Crystal; Symmetry; Functional; Remark; Formation energy [eV/atom]; expt.
PbSi7; Pm, #6; DFT-LDA; doubtful: it includes the strain energy of another functional's geometry; 0.16; -
B4PAsSb2; P3m1, #156; DFT (PBEsol); -; 0.20; -
CdPdO2; Pmna; DFT (PBE); -; -0.73; -
BaMgPCl; P4/nmm, #129; RPBE; -; -1.42; -
VTiSi; F-43m; DFT (PBEsol); -; 0.44; -
Cs2Se; Pnma; DFT (PBE); -; -1.07; -
ordered Zr0.5Ti0.5N; R-3m, #166; DFT (PBE); -; -1.71; -
Gd2La2Ni3O10; I4/mmm, #139; PBE+U; -; -2.62; -
ordered AlAs0.75Sb0.25; Pmm2, #25; DFT-LDA; -; -0.40; -
MoAg; Cmmm, #65; DFT (PBE); doubtful: it includes the strain energy of another functional's geometry; 0.54; -
YTlO3; R32, #155; r²SCAN+D3(BJ); -; -2.31; -
bridgmanite (MgSiO3); -; WC; doubtful: it includes the strain energy of another functional's geometry; -2.78; formation enthalpy -1457 kJ/mol (Mg-perovskite, 298 K)